Calculated properties

Calculations on NaTlPbCl6 in P-31c, trigonal with r²SCAN+rVV10 yield an electron mass (in the ab plane) of 9.8 m_e and an electron mass (along c) of 3.4 m_e.
Calculations on PtZnGe in F-43m, cubic with r2SCAN yield a shear modulus of 16.3 GPa, a Young's modulus of 47.1 GPa, a Poisson ratio of 0.44, a density of 10.7 g/cm³, a hydrostatic bulk modulus of 133 GPa and a universal anisotropy index of 0.73.
Calculations on Y3Rh4Ge4 in Immm, orthorhombic with r2SCAN yield a plasma frequency of 3.16 eV, a rms Fermi velocity of 4.02 ×10⁵ m/s, a resistivity times mean free path of 20.6 ×10⁻¹⁶ Ω m², a lowest plasma frequency of 2.21 eV, a highest plasma frequency of 3.69 eV and a resistivity times mean free path along best axis of 14.9 ×10⁻¹⁶ Ω m².
Calculations on Ni5Ga2Ge in I4/mmm, tetragonal with r2SCAN yield a quadrupole coupling size (Ge) of 1.58 MHz and a highest NQR line (Ge) of 0.264 MHz.
With r2SCAN, we obtain for Ti2Pd2Pt5 in C2/m, monoclinic a permittivity at 633 nm (ε1) of 7.4 and a permittivity at 633 nm (ε2) of 33.
Calculations on Cu2CrF6 in Pnnm, orthorhombic with r²SCAN+U yield a log moment slope with log volume of 0.02 and a hydrostatic bulk modulus of 38.5 GPa.
With r2SCAN, we obtain for Na2In3Ge in Cm a colour CIELAB (L*) of 79, a colour CIELAB (a*) of -2, a colour CIELAB (b*) of -5 and a colour CIELAB (C*) of 5.
Calculations on C6H12F6N2OSi in P21, monoclinic with r²SCAN+rVV10 yield an electron density of states mass of 16 m_e, an effective density of conduction states at 300 K of 1.6e+21 per cm³, a distance to the next conduction band of 0.00 eV, a hole mass of 12 m_e, a hole density of states mass of 12 m_e and an effective density of valence states at 300 K of 1e+21 per cm³.